DFT results

At the r2SCAN on r2SCAN+rVV10 geometries level, a surface Al atom (bonded to 3 N, and to F of the adsorbate; 0.2 Å below the adsorbate-free surface's top heavy atom; one of 2 alike) beside intact adsorbed hexafluoroacetylacetone (enol) on bare, unpassivated (10$\bar{1}$0) AlN (adsorbate coverage of 1.08 per nm²) (remark: at best metastable, as a reacted form is lower) shows a ground-state Bader charge of Al of 2.40 e, a q$_{Bader}$(Al) with the core hole (hole charge included) of 2.69 e and a max–min spread in initial-state Al 2p3/2 chemical shifts among like atoms of 0.06 eV. At the DFT (r2SCAN) level, interstitial iridium (Ir$_{i}$) in α-Al$_2$O$_3$ in R$\bar{3}$c, #167 (charge +3, atom: Al with 6 O at 1.85 to 1.94 Å, 1 Ir at 2.26 Å and 1 Al at 2.29 Å, part of the defect) (remark: metastable, as the same atoms form a lower defect) shows a ground-state Bader charge of Al of 2.48 e and a Bader charge difference Δq of Al (defective minus pristine crystal) of -0.03 e. At the r2SCAN on r2SCAN+rVV10 geometries level, a surface Al atom (bonded to 9 Al, and to C of the adsorbate; 0.1 Å above the adsorbate-free surface's top heavy atom) beside reacted Mo(CO)6 (split into C6MoO5 (on Al) and O (on Al)) on bare Al(111) (coverage 0.91 per nm²) (remark: other products may be lower) shows a ground-state Bader charge of Al of 0.94 e and a q$_{Bader}$(Al) with the core hole (hole charge included) of -0.36 e. At the r2SCAN on r2SCAN+rVV10 geometries level, an Al atom (in AlBr; bonded to Br, and to 3 O of the surface) of the adsorbed product of the step O-H* + O-AlBr2* → (O)2AlBr* + HBr (earlier: AlBr3 monomer binds at O-H and loses Br as HBr) on a-SiO$_2$ (4.1 OH/nm²) (adsorbate coverage of 0.69 per nm²) (remark: one small patch, and a learned potential made the glass; the surface is metastable, as it has a lower form; the product may have lower forms) shows a ground-state Bader charge of Al of 2.45 e, a q$_{Bader}$(Al) with the core hole (hole charge included) of 2.75 e and a Bader electron gain ΔN of the adsorbate in response to core ionization (overestimates the transferred charge) of 0.39. At the r2SCAN on r2SCAN+rVV10 geometries level, an Al atom (bonded to 3 C, and to N of the surface) of intact adsorbed AlMe3 on β-Si3N4(10-10) with 4.5 NH2 and 4.5 NH per nm² (coverage 0.76 per nm²) shows a ground-state Bader charge of Al of 2.31 e, a q$_{Bader}$(Al) with the core hole (hole charge included) of 2.38 e and a Bader electron gain ΔN of the adsorbate in response to core ionization (overestimates the transferred charge) of 0.19. According to r2SCAN on r2SCAN+rVV10 geometries, an Al atom (in CH3Al; bonded to C, and to 3 O of the surface) of the adsorbed product of the step O-H* + O-AlMe2* → (O)2AlMe* + CH4 (earlier: AlMe3 monomer binds at O-H and loses Me as CH4) on hydroxylated hexagonal La2O3(0001), with 10.0 OH per nm² (coverage 0.83 per nm²) (remark: one of several forms of this termination; the surface is metastable, as it has a lower form; the product may have lower forms; a little less sure, as it converged slowly) has a q$_{Bader}$(Al) with the core hole (hole charge included) of 2.72 e and a Bader electron gain ΔN of the adsorbate in response to core ionization (overestimates the transferred charge) of 0.41.